Computed values

r2SCAN gives Zr substituting for Ta (next to 10 Co and 2 Rh) in Ta3RhCo8 in P2/m (1 in 6) a density of states within about 0.4 eV of the Fermi level of 0.851 states/eV per atom. HISS gives In2CuGa in P4/mmm (remark: doubtful: it includes the strain energy of another functional's geometry) an energy of mixing from In3Ga and Cu3Ga in the Pm-3m structure of 136.4 meV/atom. HSE06 gives CsRbHOCl (010) in Cm (film thickness 10.8 Å) a surface energy of 0.32 J/m2. PBEsol predicts that YMoN3 (100) in Ama2 (film thickness 3.7 Å) has an electron affinity of 3.09 eV.